Computed values

## SrAl3Si in I4mm, Ge substituting for Si, 1 in 5
optB88-vdW results
remark: doubtful: it includes the strain energy of another functional's geometry
substitution energy: -0.18 eV

## Hf4ZrCo5 in P4/mmm
MACE-MPA-0 (machine-learned potential) results
wavenumber of the lowest-lying optical phonon at the Brillouin zone centre (negative if imaginary): 35.91 cm-1

## NiAgCu2In8 in C222, No. 21, Co replacing Cu (Co_Cu) (next to 8 In and 2 Ni), 1-in-6 replacement
BEEF-vdW results
DOS within ~0.4 eV of EF: 0.424 states/eV per atom

## In2Ga4Te5Se, Sb replacing Te (Sb_Te) (site 3 of 5) in a sheet, 1-in-15 replacement
r²SCAN+D4 results
remark: doubtful
substitution energy: 1.62 eV